We ran HSE06 on the Li_Be-Va_Be complex in wurtzite beryllium oxide in #186 (remark: Li_Be–v_Be can rearrange into a lower defect; shallow levels aren't counted) and found that its minimum stable charge is -3 e.
We ran HSE06 on the Ti_Hf-N_i complex in monoclinic hafnium oxide (remark: a lower state of Ti_Hf–N_i(-4) may be missing; Ti_Hf–N_i can rearrange into a lower defect; shallow levels aren't counted) and found that its minimum stable charge is -4 e.
We ran HSE06 on Ca on Al's site next to Ca on Al's site in alpha-Al2O3 in R-3c (remark: shallow levels aren't counted) and found that its minimum stable charge is -2 e.
When the Zr_Si-Va_O complex in low quartz (silica) is calculated with HSE06 (remark: shallow levels aren't counted), the minimum stable charge is -1 e.